Computed values

With HSE06 hybrid DFT, we obtain for C10H11NO2S (P-1) a calculated smallest valence-to-conduction band separation at the same k-point of 3.54 eV and a calculated energy gap including spin-orbit interaction of 3.40 eV.

Calculations on PdBaTe (P-6m2) with HSE06 hybrid DFT yield a calculated smallest valence-to-conduction band separation at the same k-point of 0.79 eV, a calculated energy gap including spin-orbit interaction of 0.51 eV and a calculated smallest direct gap including spin–orbit coupling (SOC) of 0.70 eV.

Calculations on MnLiCs2Cl6 (C2/m) with HSE06 hybrid DFT yield a calculated smallest valence-to-conduction band separation at the same k-point of 1.75 eV.

Calculations on HgI2-type ZnCl2 with HSE06 hybrid DFT yield a calculated smallest valence-to-conduction band separation at the same k-point of 5.40 eV and a calculated energy gap including spin-orbit interaction of 5.37 eV.

Calculations on Sn2Sr5P6 (Pbam) with HSE06 hybrid DFT yield a calculated smallest valence-to-conduction band separation at the same k-point of 1.05 eV, a calculated energy gap including spin-orbit interaction of 1.02 eV and a calculated smallest direct gap including spin–orbit coupling (SOC) of 1.05 eV.

Calculations on Cu3B7O13I (F-43c) with HSE06 hybrid DFT yield a calculated smallest valence-to-conduction band separation at the same k-point of 2.51 eV.

Calculations on PuTl2Br2Cl4 (C2/m) with HSE06 hybrid DFT yield a calculated smallest valence-to-conduction band separation at the same k-point of 2.25 eV.

Calculations on Ba2InAlO5 (Imma) with HSE06 hybrid DFT yield a calculated smallest valence-to-conduction band separation at the same k-point of 3.25 eV and a calculated energy gap including spin-orbit interaction of 3.25 eV.

With HSE06 hybrid DFT, we obtain for HfMnSrN3 (P21/m) a calculated smallest valence-to-conduction band separation at the same k-point of 1.39 eV and a calculated energy gap including spin-orbit interaction of 1.17 eV.

With HSE06 hybrid DFT, we obtain for RhAlLa2O6 (Fm-3m) a calculated smallest valence-to-conduction band separation at the same k-point of 3.35 eV and a calculated energy gap including spin-orbit interaction of 3.20 eV.

Calculations on SnCdCs2I6 (Fm-3m) with HSE06 hybrid DFT yield a calculated smallest valence-to-conduction band separation at the same k-point of 1.98 eV, a calculated energy gap including spin-orbit interaction of 0.99 eV and a calculated smallest direct gap including spin–orbit coupling (SOC) of 1.83 eV.

Calculations on GdMn2O5 (Pbam) with HSE06 hybrid DFT yield a calculated smallest valence-to-conduction band separation at the same k-point of 3.13 eV.

Calculations on InCrF3 (P-1) with HSE06 hybrid DFT yield a calculated smallest valence-to-conduction band separation at the same k-point of 2.11 eV.

Calculations on NiSrC2 (Amm2) with HSE06 hybrid DFT yield a calculated smallest valence-to-conduction band separation at the same k-point of 0.91 eV and a calculated energy gap including spin-orbit interaction of 0.56 eV.

With r2SCAN+U+rVV10, we obtain for FeTlLiBr4 (I-4) a calculated smallest valence-to-conduction band separation at the same k-point of 2.92 eV and a calculated energy gap including spin-orbit interaction of 2.82 eV.

Calculations on CsK2TeF (P4/mmm) with HSE06 hybrid DFT yield a calculated smallest valence-to-conduction band separation at the same k-point of 2.89 eV, a calculated energy gap including spin-orbit interaction of 2.62 eV and a calculated smallest direct gap including spin–orbit coupling (SOC) of 2.62 eV.